First-principles data

rhombohedral CsKScInCl6 (R3) / HSE (remark: doubtful: it includes the strain energy of another functional's geometry) / energy of mixing from Cs2ScInCl6 and K2ScInCl6 in the R-3 structure: 5.703 meV/atom
Cd2HgS2Te (P3m1) / BEEF-vdW / shear modulus (Hill average): 12.88 GPa / Young's modulus (Hill average): 34.90 GPa / elastic constant C11: 60.56 GPa / elastic constant C12: 30.48 GPa / elastic constant C13: 27.15 GPa / elastic constant C33: 69.44 GPa
tetragonal MgAg2SiS4 (I-42m), at 2 GPa / HSE / volume: 21.1 Å³/atom
monoclinic AgAl2O3Br (Cm), on the lattice of AgAl2O3I / SevenNet-0 (machine-learned potential) (remark: doubtful: it relaxed to a cell whose proportions differ from the given one's by over 8%; without LO-TO splitting) / top optical phonon: 841 cm-1
BaCaCdAg (Amm2) / GGA-PBEsol / phonon-limited resistivity at 300 K: 32.5 μΩ cm
cubic YCu4Ag (F-43m) / GGA-PBEsol / phonon-limited resistivity at 300 K: 27.7 μΩ cm
tetragonal MgHf2Zr (P4mm) / PET-MAD-S 1.6 (machine-learned potential) / shear modulus (Hill average): 21.52 GPa / Young's modulus (Hill average): 57.99 GPa / elastic constant C11: 115.7 GPa / elastic constant C12: 15.05 GPa / elastic constant C13: 56.58 GPa / elastic constant C33: 83.56 GPa
ZnCuP (P-62m) / PET-OMAD-S (machine-learned potential) / energy of formation: -0.02 eV/atom
tetragonal MoFe2ScN (P4/mmm) / r²SCAN / energy of formation: -0.16 eV/atom
cubic ordered Cd0.75Zn0.25O (P-43m), -0.5% biaxial strain in the (110) plane / r²SCAN+D3(BJ)-ATM / energy relative to the unstrained cell: 0.281 meV/atom / mean in-plane stress, positive in tension: -0.597 GPa
orthorhombic Hf6Nb2WIn3 (Cmmm) / AM05 / density of states within about 0.4 eV of the Fermi level: 0.808 states/eV per atom
HgCP2 (P21/c) / rVV10 / bulk modulus: 16 GPa
monoclinic ZnHgTeSe (Cm) / GGA-PBEsol (remark: without LO-TO splitting) / top optical phonon: 205 cm-1
Sn3Si7 (I-4m2), -1.5% uniaxial strain along [110] / r²SCAN (remark: doubtful: the average over energy may be far from the value at the Fermi level itself, and can even change the other way) / density of states within about 0.2 eV of the Fermi level: 0.114 states/eV per atom
tetragonal VIr2Zn (P4/mmm) / SCAN+rVV10 / energy of formation: -0.50 eV/atom
cubic VMo (Pm-3m) / GGA-PBEsol / volume: 14.0 Å³/atom
tetragonal SNF (P-42_1c), at 4 GPa / HSE06+D3(BJ) / volume: 12.5 Å³/atom
RbAsH2 (Imm2) / r²SCAN / volume: 24.5 Å³/atom
tetragonal PdNi2Al (P4/mmm) / EAM (force field) / bulk modulus: 100 GPa
Pb3Sn2S2Se3 (R3m), -0.5% biaxial strain in the (11-20) plane / HISS+SOC / volume: 27.4 Å³/atom
orthorhombic ordered Ge0.5Si2.5C (Amm2), on the lattice of SnSi5C2 / HSE / calculated band gap: 0.00 eV
Al4C2SSe (I-4), +3.6% shear strain between [100] and [001] / GW (G0W0 from r²SCAN) / calculated smallest direct gap: 2.373 eV
Ti3V3Al2C4 (P-3m1), on the lattice of Ti3Ta3Al2C4 / r²SCAN / mean distance to the nearest neighbour: 2.226 Å / mean distance from the V site to its first shell of neighbours: 2.106 Å
tetragonal HgSnN2 (I-42d) / r²SCAN (remark: without LO-TO splitting) / top optical phonon: 678 cm-1